Calculated properties

Pb2Te3Zn (I-4m2, no. 119) was studied in PET-MAD-S 1.6 (machine-learned potential) (remark: without LO-TO splitting), where its highest zone-center phonon frequency equals 165 cm-1.
Within SevenNet-0 (machine-learned potential), Al3C5Ti3 (P63/mmc, no. 194) is found to have an elastic constant C44 of 119.1 GPa, a Poisson's ratio (Hill average) of 0.255, a longitudinal speed of sound in a polycrystal of 9.459 km/s, a transverse speed of sound in a polycrystal of 5.425 km/s and an elastic Debye temperature of 810.8 K.
Within DFT-r2SCAN, Ir6PtNi (P-6m2) (remark: doubtful: it includes the strain energy of another functional's geometry) is found to have a formation energy of 0.17 eV/atom.
GaIn2S3Se (P3m1, no. 156) was studied in DFT (LDA), where its density of states within about 0.2 eV of the Fermi level equals 0.411 states/eV per atom.
AlGaSe4Zn (I-4, no. 82) (at p = 1 GPa) was studied in HSE06@PBE, where its calculated smallest direct gap equals 2.960 eV.
ordered Na0.5Li0.5Cl (P4/mmm, no. 123) was studied in PET-MAD-S 1.6 (machine-learned potential), where its bulk modulus equals 31 GPa.
K2ZrWO6 (P4/mmm) (-2.4% biaxial strain in the (100) plane, other dimensions held) was studied in DFT-PBEsol, where its density of states within about 0.2 eV of the Fermi level equals 0.107 states/eV per atom, its energy relative to the unstrained cell equals 23.00 meV/atom and its mean in-plane stress, positive in tension equals -11.90 GPa.
Sr2NbSnO6 (P4/m) was studied in MACE-MPA-0 (machine-learned potential) (remark: without LO-TO splitting), where its highest zone-center phonon frequency equals 553 cm-1.
Within DFT-PBE, Ga3AlO6 (Cm) (+0.5% biaxial strain in the (100) plane) is found to have a mean electron effective mass of 0.26 m_e.
Within MACE-MPA-0 (machine-learned potential), AlN2Ti (P4/mmm, no. 123) is found to have a formation energy of -1.34 eV/atom.
AlW2 (P42/mnm, no. 136) (biaxially strained by +1% in the (110) plane) was studied in EAM (force field), where its volume equals 16.7 Å³/atom.
ordered Hg0.25Zn0.75S (P3m1, no. 156) (biaxially strained by -0.75% in the (0001) plane) was studied in PET-OMat-S (machine-learned potential), where its energy relative to the unstrained cell equals 0.907 meV/atom and its mean in-plane stress, positive in tension equals -0.906 GPa.
ZrSi7C8 (Pm) was studied in TPSS, where its calculated smallest direct gap equals 1.822 eV.
Al2As2GaP (P3m1, no. 156) ([0001] axis strained uniaxially by -1.5%) was studied in DFT-PBE, where its mean transverse strain equals 0.298 %.
Within DFT-PBEsol, zinc-blende Sn0.5Ge0.5 is found to have an energy relative to the P2 structure of -67.63 meV/atom.
A freestanding sheet of HfSe2Te2Zr (+1.6% equibiaxial in-plane strain) was studied in DFT-r2SCAN (remark: doubtful), where its ionization energy equals 5.01 eV.